Computed values

Calculations on scheelite-type YVO4 (space group I41/a) (+1% uniaxial strain along [001]) with PET-OMat-S (machine-learned potential) yield a ΔE vs. the undeformed cell of 0.512 meV/atom and a stress along the uniaxial loading direction (positive for tension) of 1.345 GPa. Calculations on TiMoSiGe (space group Pmm2, no. 25) with PET-OMAD-S (machine-learned potential) (remark: without LO-TO splitting) yield a highest-frequency Γ mode without LO–TO splitting of 422 cm^-1. With DFT-r2SCAN, we obtain for Ti2Se3 (titanium selenide) (space group R-3c, no. 167) (under biaxial strain of +1% in the (0001) plane, other dimensions fixed) a min. optical phonon freq. at Γ (imag. as negative) of 86.00 cm^-1. With r²SCAN+SOC, we obtain for Ge4Sn (space group R3m) an average volume per atom of 25.2 Å³ per atom.